| Compound | Symmetry | Case | Theory | Result |
|---|---|---|---|---|
| paraelectric SbSI | - | - | r2SCAN+rVV10 | computed Kane energy of the transition across the least direct gap 0.27 eV; computed height of the onset of absorption above the band gap 0.11 eV |
| KAgRe2O8 | I-4 | - | r2SCAN+rVV10 | highest vibration at Γ, without the longitudinal shift 990 cm⁻¹; strongest Raman line between 700 and 1400 cm⁻¹ 971 cm⁻¹; scattering efficiency of the strongest Raman line between 700 and 1400 cm⁻¹ 537.5 10⁻⁹ per cm and steradian; scattering efficiency of all the Raman lines between 700 and 1400 cm⁻¹, longitudinal ones aside 941.7 10⁻⁹ per cm and steradian; share of the strongest Raman line between 700 and 1400 cm⁻¹ in the spectrum's area 28 % |
| (Br2)(ICl)2 | P-1 | - | HSE06+D3 | net moment 0.00 μB per atom |
| NiSeO4 | Cmcm | - | r2SCAN+rVV10, averaged at 300 K | mean hole mass 4.58 mₑ |
| BaHg2Bi | Fm-3m | - | r2SCAN+rVV10 | density 10.21 g/cm³; energy above competing phases 28 meV/atom; cohesive energy 2.14 eV/atom; states at Fermi level 0.64 per eV per atom |
| BaSe3 | P-421m | - | r2SCAN+rVV10 | density-of-states mass of the electrons 0.85 mₑ; electron mass in the lightest direction 0.48 mₑ; electron mass in the heaviest direction 0.90 mₑ; electrons' distance to the next band at their edge 0.34 eV; density-of-states mass of the holes 3.24 mₑ; hole mass in the lightest direction 1.89 mₑ |
| LaScO3 | R3c | - | r2SCAN | energy of formation -3.81 eV per atom |
| CsRbPd2Te4 | R-3m | - | r2SCAN+rVV10 | largest atomic moment 0.31 μB; magnetisation 0.00 T; size of the spin polarisation at Fermi level 0.0 %; lead of parallel spins over the best other order -4 meV per magnetic atom |
| In2NbMoS4 | P-6m2 | wavelength: 633, thickness: 10 | r2SCAN, from the optical spectrum | plasma energy of the free electrons 3.99 eV |
| CeSnN | P4/nmm | - | r2SCAN | energy of formation -1.13 eV per atom |
| SrGa3Ge | I4mm | - | r2SCAN | share of sunlight that a flat surface absorbs 37 %; plasmonic quality −ε1/ε2 at 250 nm 1.07; reflectance at 250 nm 65 %; transmittance of daylight through a film 10 nm thick 17 % |
| Li2CuTaS4 | P-42m | - | r2SCAN | net moment 0.00 μB per atom |
| B2 ZrRu | Pm-3m | - | PBEsol | resistivity at 300 K 6.3 μΩ cm |
| LaBi | Fm-3m | - | r2SCAN+rVV10 | density 7.94 g/cm³; energy above competing phases -253 meV/atom; cohesive energy 4.69 eV/atom; states at Fermi level 0.08 per eV per atom |
| Ca2NiCoN2 | Pmmm | - | r2SCAN | volume 14.7 Å³ per atom |
| PdSi3As4 | I-42m | - | r2SCAN+rVV10 | density 4.83 g/cm³; cohesive energy 3.94 eV/atom; states at Fermi level 0.008 per eV per atom |